DFT results

- Na₄Np₃VS₈ in R-3m: r2SCAN site moments (Np) 3.39 μB, site moments (V) -2.45 μB